Task: estimate the HSE06 on r²SCAN geometries result for a Zn atom (bonded to 4 O; 2.82 Å from the defect) at interstitial H (charge +1; as a hydroxyl; nearest metals Zn at 2.6 Å, Ga at 2.7 Å, Zn at 2.8 Å, Zn at 2.8 Å and In at 2.9 Å) in amorphous In-Ga-Zn oxide (In:Ga:Zn = 5:1:6) (remark: such values missed their lab check; a learned potential made the glass).
Answer: QCC C_Q for Zn-67 15.9 MHz

Task: estimate the r²SCAN ΔSCF on r²SCAN+rVV10 geometries result for a surface N atom (bonded to 3 H and Al; donating an H bond to Br, donating 2 H bonds to N; 0.1 Å below the adsorbate-free surface's top heavy atom) beside reacted HBr (split into Br (with no bond to the surface) and H (on N)) on AlN(0001) with three NH₂ and one NH₃ per four outermost Al atoms, one on each (coverage 1.00 per nm²) (remark: its lab check passed, but had no case like this; the slab has an unscreened polarization field; the slab's own field lowers the top's lines by roughly 0.55 eV against the substrate's; other products may be lower).
Answer: N 1s binding energy (referenced to the vacuum level of the adsorbate-free surface, calibrated to one measured line) 402.98 eV, N 1s relative binding energy (substrate line set to zero) 2.28 eV and initial-state term of ΔEB(N 1s) relative to the substrate line 1.24 eV

Q: What does r²SCAN+rVV10 give for perovskite SrTiO3 with 7 Hf for Ti in 8 formula units (one quasi-random cell, stress-free, space group P-1) (remark: not checked against measurements)?
A: The max. O displacement from ideal site is 0.47 angstrom.

Q: What does r²SCAN give for w-InN with a 180° domain wall on (213̄0) (an IDB* with a kink every 2½ cells, whose step moves those kinks) (remark: not checked against measurements; one structure has almost no gap)?
A: The domain wall energy is 236.2 mJ/m² and the barrier to domain-wall propagation by one step, whole wall moving together is 134.3 mJ/m².

Task: estimate the LAK on r²SCAN geometries result for silicon-doped GaAs (F-43m) with a dopant concentration of 6.9×10²⁰ atoms/cm³ (3.12% of the arsenic replaced) (periodic array of neutral dopants, at the undoped r2SCAN lattice, no spin-orbit coupling) (remark: the same calculation in HSE06 missed its lab check).
Answer: absorption-edge blueshift of the pristine host in the rigid-band approximation (RBA) at equivalent hole doping 0.415 eV, rigid-band optical mass of the undoped host at the same hole density 0.426 mₑ and bare plasma energy for the same number of holes in the rigid bands of the undoped host 1.49 eV

Task: estimate the scalar-relativistic r²SCAN result for the Ne + Na system (two neutral atoms in free space) (lowest electronic state found, spin-unrestricted).
Answer: spin-squared expectation value ⟨S²⟩ at 0.8 Å 0.76, spin-squared expectation value ⟨S²⟩ at 0.9 Å 0.75, spin-squared expectation value ⟨S²⟩ at 1 Å 0.75, spin-squared expectation value ⟨S²⟩ at 1.1 Å 0.75, spin-squared expectation value ⟨S²⟩ at 1.2 Å 0.75 and spin-squared expectation value ⟨S²⟩ at 1.3 Å 0.75

Q: What does PBE0-D3(BJ)//ωB97X-D3(BJ) give for Al(O₂CH)₃ → Al(O₂CH)₂ + O₂CH (gas phase) (remark: not checked against measurements)?
A: The dissociation energy at 0 K is 5.71 eV.

Q: What does r²SCAN+rVV10 give for the etch step (*Si)SiCl3 + *Si-Cl → *Si-*Si + SiCl4(g), where the two that stay were already bonded before the step (SiCl4 leaving, with a neighbour's Cl; once the site has reacted with 2 HCl) on silicon (100)-(2×1) with a single chlorine on each dimer atom (1.18 nm² cell) (remark: this method missed its lab check on barriers; includes the strain of a crowded layer)?
A: The energy barrier is 1.52 eV and the reverse reaction barrier with the products still adsorbed is 0.76 eV.

Task: estimate the RPBE//r²SCAN+rVV10 result for the reaction N-H* + N-SiH2Cl* → (N)2SiH2* + HCl (later ligand exchange; following N-H* + SiH2Cl2 → N-SiH2Cl* + HCl; the grafted Si is bonded to one NH of the surface) on β-Si3N4(0001) with 6.0 NH2 and 6.0 NH per nm² (1.50 nm² cell) (remark: not checked against measurements; may be largely strain; other bonds change too).
Answer: energy change of reaction, final state = separated products 1.53 eV, reaction energy with products still adsorbed 1.09 eV and product desorption energy 0.44 eV

Q: What does r²SCAN+rVV10 give for Cr_Mo in 2H-molybdenum diselenide (remark: this charge state isn't settled)?
A: The Bader charge of the Cr atom in charge state 0 is 1.03 e.

Task: estimate the ωB97M-V//ωB97X-D3(BJ) result for the gas-phase reaction C6H5NH2 + SiH(OSiH3)3 → H2 + Si(OSiH3)3(NHC6H5) (second reactant: a molecular model of a hydride; surface modeled: silica) (remark: not checked against measurements).
Answer: activation enthalpy at 298 K relative to the separated reactants on the singlet surface 138.4 kJ/mol

Q: What does r²SCAN+rVV10 give for a cluster of 2 W atoms on TiN(111) where the next N layer is replaced in full by F (remark: an idealized termination; this method missed its lab check; reactions weren't searched for, so a lower one may exist)?
A: The relative energy of the surface-bond-cleaving geometry versus the lowest-lying intact geometry is -4.04 eV.

Q: What does HSE06 on r²SCAN geometries give for a Ga atom (neighbours O at 1.86, 1.86, 1.95 and 1.98 Å; nearest metal Ga at 2.81 Å; 1.9 Å from the defect) at an O vacancy (charge +1; the missing O was bonded to 3 Ga; nearest metals Ga at 1.8 Å, Ga at 1.9 Å, Ga at 2.7 Å, Ga at 3.4 Å and Zn at 3.4 Å) in amorphous Ga-Zn oxide (Ga:Zn = 2:1) (remark: not checked against measurements; a learned potential made the glass; this method's Ga and In couplings were 30 to 70% too small in two measured radicals; the isotropic part lacks core polarization; this form is never the stable one in HSE06)?
A: The isotropic component of the ⁶⁹Ga hyperfine coupling tensor is 1093 MHz, the smallest-magnitude ⁶⁹Ga A-tensor principal value is 1055 MHz, the principal value of A(⁶⁹Ga) with the second-largest magnitude is 1058 MHz and the ⁶⁹Ga hyperfine principal value (largest in magnitude) is 1166 MHz.

Q: What does DD-RSH-CAM give for K_B in hexagonal boron nitride (remark: this charge state isn't settled)?
A: The nearest-neighbor K-N distance (charge state +1) is 2.47 angstrom, the displacement of K from the lattice site in charge state +1 is 1.30 angstrom, the nearest-neighbor K-N distance (charge state 0) is 2.46 angstrom, the displacement of K from the lattice site in charge state 0 is 1.41 angstrom, the nearest-neighbor K-N distance (charge state -1) is 2.47 angstrom and the displacement of K from the lattice site in charge state -1 is 1.39 angstrom.

Q: What does LAK on r²SCAN geometries give for an O atom (bonded to 2 In and 2 Ga at 1.82 to 2.62 Å) in amorphous InGaZnO4 (cooled at 270 K/ps) (defect-free, quenched sample 2) (remark: such values missed their lab check; a learned potential made the glass)?
A: The ¹⁷O C_Q is 4.15 MHz.

Q: What does harmonic transition-state theory on RPBE//rev-vdW-DF2 give for Al(C₂H₅)Cl₂(a) → Al(C₂H₅)Cl(a) + Cl(a) on CoAl(110)-Al/Co (remark: the saddle is mainly another motion than the bond's breaking)?
A: The log10 kf(200 °C) in s⁻¹ is 12.1, the log10 kf(300 °C) in s⁻¹ is 12.2, the log10 kf(400 °C) in s⁻¹ is 12.2, the log10 of the reverse rate constant in s⁻¹ at 300 °C, per site at unit coverages is 9.4 and the log10 of the reactive sticking probability at 300 °C is 0.0.

Q: What does B3LYP-D4/C-PCM with 12 explicit outer waters give for aqueous [NiBr(H2O)5]⁺ (octahedral, triplet)?
A: The mean bond length ⟨Ni–Br⟩ is 2.613 angstrom, the average Ni–OH₂ bond length is 2.105 angstrom, the nHB donated to outer-shell waters is 9 and the number of H-bonds accepted by the solute from the outer waters is 7.

Task: estimate the ωB97X-D3(BJ) result for the gas-phase abstraction Ru(C2H5)Cp(CO)2 + Cl → Ru(C2H4)Cp(CO)2 + HCl.
Answer: S(products) − S(reactants) at 298 K and 1 bar 34.3 J/(mol K) and zero-point energy correction to the reaction enthalpy -21.1 kJ/mol

Q: What does r²SCAN give for migration of the calcium interstitial in 4H-silicon carbide [P6₃mc] (path: the lowest for long-range travel within one plane, charge +2) (remark: a rival form or path lies close; not checked against measurements)?
A: The migration volume ΔVm = ∂Em/∂P is 4.9 Å³, the biaxial strain sensitivity of the activation energy for migration, (001) plane, tension positive is 37 meV/%, the minimum strain derivative of the migration barrier over orientations, uniaxial stress along [100] (tensile strain positive) is 13 meV/% and the (∂Em/∂ε)_max over orientations, uniaxial stress along [100], tension positive is 15 meV/%.

Q: What does r²SCAN-D4//ωB97X-D3(BJ) give for the gas-phase dissociative electron attachment e⁻ + Mo(O)MeCl → MoMeCl + O⁻ (remark: not checked against measurements)?
A: The Eth (thermochemical, 0 K) is 5.24 eV.

Task: estimate the RPBE//r²SCAN+rVV10 result for the reaction AlCl3(CO)* + 3 H* (on O) → Al vacancy holding 3 H + AlCl3(CO)(g) at a top Al atom (originally bonded to 3 O) on bare amorphous Al₂O₃ surface (1.11 nm² cell) (remark: not checked against measurements; a state may be metastable; one patch of a glass that a learned potential made).
Answer: energy to desorb the etch product 1.17 eV

Q: What does r²SCAN+rVV10//rev-vdW-DF2 give for the reaction SiH2Cl2* → SiH2Cl* + Cl* on Si-terminated C54-TiSi2(111) precovered with 10.3 Cl per nm² (1.36 nm² cell) (remark: the same calculation in rev-vdW-DF2 missed its lab check on clean surfaces' barriers; the layer has a lower arrangement that the search missed; the surface itself rearranges; counts from the reactant's rearranged layer; may include a further rebuilding of the surface; only an estimate, as no saddle converged)?
A: The energy of the activated complex relative to the reactant in the gas phase is 3.07 eV.

Task: estimate the one-shot HSE06 on r²SCAN+rVV10 orbitals and geometries result for a free-standing (0001) film of 4 cation layers cut from layered hexagonal (P63/mmc) GaN (indexed on a 3.3 × 3.3 × 4.7 Å cell, bare) (remark: not checked against measurements; the k-mesh can miss a band edge).
Answer: depth of the bulk conduction band minimum below the higher of the two surface vacuum levels 2.86 eV and electron affinity (EA) based on the bulk conduction band edge, on the side where the vacuum level is lower 2.83 eV

Q: What does rev-vdW-DF2 give for the reaction Mo(C6H6)* → Mo(cyclo[CCHCHCHCHCH])* + H* on Mo/N-terminated β-Mo2N(001) (remark: this method puts whole depositions too far uphill)?
A: The reaction energy with each species adsorbed separately is 0.04 eV.

Q: What does HSE give for vacancy-assisted diffusion of substitutional nitrogen on oxygen sites in monoclinic hafnium oxide (path: the lowest for long-range travel along one line, charge +1) (remark: a rival form or path lies close; not checked against measurements)?
A: The lowest principal value of the elastic dipole difference, saddle point minus orientation-averaged ground state (positive = expansive) is -8.4 eV, the second-largest eigenvalue of the migration dipole tensor P_sad − ⟨Pgs⟩, ground state averaged over its orientations, positive sign for dilation is -1.9 eV and the largest eigenvalue of ΔPij = Pij(saddle) − ⟨Pij(ground state)⟩ averaged over orientations (positive for lattice expansion) is 2.1 eV.

Q: What does ωB97M-V/SMD//B3LYP-D4 give for the second transition state in the aqueous cleavage of the Ge-N bond of Ge(OH)3-NHGeH3 (a cluster model of germanium oxynitride) by H3PO4 (3 further explicit waters, etchant at 1 mol/L, associative path; at this point: Ge-N breaks)?
A: The Wiberg bond order between the central Ge and the leaving N is 0.10, the IAO atomic charge at the Ge centre is 1.78 e and the IAO partial charge of the leaving nitrogen atom is -0.94 e.

Task: estimate the PBE0-D3(BJ)/SMD//B3LYP-D4 result for the aqueous cleavage of the Ge-H bond of GeH(GeH3)2-H (a cluster model of germanium) by HF (no further explicit waters, etchant at 1 mol/L, direct path with no adduct) (remark: this method missed its lab check; ωB97M-V's barriers for Ge and SiGe are far above those from measured etch rates).
Answer: ΔG‡(25 °C, largest rise from reactants or any earlier minimum) 171.7 kJ/mol and log10 k (Eyring, per bond, k in s⁻¹, 25 °C, 1 M etchant) -17.3

Task: estimate the rev-vdW-DF2 result for CCCCC* dissociation to CCC* + C2* on TaSi₂(101̄2)-Si (remark: the surface itself rearranges).
Answer: TS bond distance of the cleaving C–C bond 1.89 angstrom, abs(ν_imag) at the TS, rigid slab 331 1/cm, net Bader charge on the adsorbate in the activated complex -4.48 e and zero-point energy correction to the forward activation energy -0.05 eV

Q: What does PBE0-D3(BJ)/SMD//B3LYP-D4 give for the cleavage of the Zn–O bond of the Zn(OH)(H₂O)₂–OZn(OH)(H₂O)₂ cluster by HF in aqueous solution (model of In, Ga, Zn or Sn oxide, e.g. IGZO or ITO) (3 further explicit waters, etchant at 1 mol/L, an alternative to the lowest path found, a path on which the metal first binds the new group) (remark: this method missed its lab check; the metal has fewer neighbors than in many solids, so may react far more easily than its film; the metal may hold too few waters; ωB97M-V's barriers on metals are below measured ones; forms with a further bridge, which can be much lower, were left out)?
A: The ΔG‡(25 °C, largest rise from reactants or any earlier minimum) is 46.1 kJ/mol.

Q: What does LDA give for Si-doped wurtzite ZnO with Si on 4.17% of cation sites and charge-compensating vacancies on 4.17% of cation sites (stress-free, one quasi-random Zn44Si2O48 cell) (remark: not checked against measurements)?
A: The c-axis longitudinal speed of sound under open-circuit conditions is 6.30 km s⁻¹.

Q: What does r²SCAN+rVV10 give for AlMe3 adsorbed on bare NiAl(110) (coverage 1.08 per nm², intact) (remark: this method missed its lab check)?
A: The adsorption energy with respect to half a free trimethylaluminum dimer is -0.50 eV.

Q: What does HSE06-D3//r²SCAN+rVV10 give for HfCp2Cl2 adsorbed on α-cristobalite SiO2(101) with 4.9 single silanols per nm² (coverage 0.61 per nm², intact) (remark: the same calculation in r2SCAN+rVV10 missed its lab check)?
A: The adsorption energy, defined as E(adsorbate/surface) − E(surface) − E(free adsorbate) is -0.99 eV.